{"formula": "amorphous-phase InGaZnO₄", "case": "In atom (neighbours O at 2.05, 2.06, 2.06 and 2.07 Å; H at 1.98 Å; nearest metal Zn at 2.98 Å; 1.98 Å from the defect) at interstitial H (charge 0; as H on metal; nearest metals Zn at 1.6 Å, In at 2.0 Å, Zn at 2.5 Å, Zn at 2.7 Å and Ga at 3.0 Å)", "xc": "HSE06 on r2SCAN geometries", "remark": "a learned potential made the glass; the structure isn't a minimum in HSE06; this form is never the stable one in HSE06", "s-orbital spin population in the atom's PAW sphere [electrons]": -0.011, "p-projected spin density integrated over the atomic PAW sphere [electrons]": -0.005, "atomic d spin population ρ_d within the PAW radius [electrons]": 0.022}